Simulation summary

Calculations on Co4 Ga3 Mg1 (space group P4/mmm, tetragonal) with MACE-MPA-0 (machine-learned potential) yield a lowest optical phonon at the zone centre (negative if imaginary) of 120.7 cm⁻¹. With PET-MAD-S 1.6 (machine-learned potential), we obtain for As2 Nb1 Ta1 (space group Pc, monoclinic) a lowest optical phonon at the zone centre (negative if imaginary) of 103.4 cm⁻¹. Calculations on Br1 H3 Li1 N1 (space group P21, monoclinic) with MACE-MPA-0+D3(BJ) (machine-learned potential) yield a lowest optical phonon at the zone centre (negative if imaginary) of 47.31 cm⁻¹. Calculations on Ge1 Mn1 Sc1 (space group P4/nmm, tetragonal) with SevenNet-l3i5 (machine-learned potential) yield a lowest optical phonon at the zone centre (negative if imaginary) of 86.50 cm⁻¹. Calculations on Au2 Gd2 In1 (space group P4/mbm, tetragonal) with PBEsol yield a lowest optical phonon at the zone centre (negative if imaginary) of 50.21 cm⁻¹. With MACE-MPA-0 (machine-learned potential), we obtain for C1 Cr2 In1 (space group R3m, rhombohedral) a lowest optical phonon at the zone centre (negative if imaginary) of 70.98 cm⁻¹. Calculations on C1 Te2 (space group Cmce, orthorhombic) with HSE06+D3(BJ) yield a lowest optical phonon at the zone centre (negative if imaginary) of 34.21 cm⁻¹. With rVV10, we obtain for CO2 (space group P42/mnm) (at 1 GPa) a lowest optical phonon at the zone centre (negative if imaginary) of 116.2 cm⁻¹. With PET-OMat-S (machine-learned potential), we obtain for Ba1 Cu2 P2 (space group I4/mmm, tetragonal) a lowest optical phonon at the zone centre (negative if imaginary) of 66.56 cm⁻¹. Calculations on Be1 Pb4 S5 (space group R-3m, rhombohedral) with MACE-MPA-0 (machine-learned potential) yield a lowest optical phonon at the zone centre (negative if imaginary) of -337.0 cm⁻¹. With MACE-MPA-0 (machine-learned potential), we obtain for Cr1 Cu1 In2 S4 (space group Amm2, orthorhombic) a lowest optical phonon at the zone centre (negative if imaginary) of 41.32 cm⁻¹. Calculations on Mn1 Ni4 (space group I4/m, tetragonal) with MACE-MPA-0 (machine-learned potential) yield a lowest optical phonon at the zone centre (negative if imaginary) of 157.8 cm⁻¹.